PBEsol predicts that CaFe<sub>2</sub>SiP (I4mm) has a bulk elastic modulus of 121 GPa.
PET-MAD-S 1.6 (machine-learned potential) gives ordered Ba<sub>0.5</sub>Ca<sub>0.5</sub>MoN (P-4m2) a bulk elastic modulus of 99 GPa.
MACE-MPA-0 (machine-learned potential) gives Ti<sub>2</sub>HfMo<sub>2</sub> (R-3m) a bulk elastic modulus of 150 GPa.
r2SCAN predicts that CdSO₄ (cadmium sulfate) (Cmcm, no. 63) has a bulk elastic modulus of 63 GPa.
PBEsol predicts that MgWF<sub>6</sub> (Fm-3m) has a bulk elastic modulus of 81 GPa.
PBEsol predicts that Ti<sub>2</sub>GeN (R-3m) has a bulk elastic modulus of 173 GPa.
In experiments on LaAs (Fm-3m), the bulk modulus is 92 GPa. PBEsol gives rock salt LaAs (Fm-3m) a bulk elastic modulus of 71 GPa.
r2SCAN predicts that LuRhH6 (R-3m) has a bulk elastic modulus of 86 GPa.